DFT results

Compound	Space group	Theory	Remark	net spin moment [Bohr magnetons per atom]
Sn4SbSe7	Cm	r²SCAN+rVV10	-	0.00
BiIn2Te3	#71	r2SCAN	-	0.00
In24GaAl7N32	#1	r²SCANh	-	0.00
K2In4O7	#162	r2SCAN	-	0.00
CsDyMgTe3	#63	r²SCAN+rVV10	4f moments left out	0.00
LaCd3As3	#40	r2SCAN	-	0.00
MgIn2O4	Imma	HSE06	-	0.00
Ru5CuAl6	#71	r2SCAN	-	0.00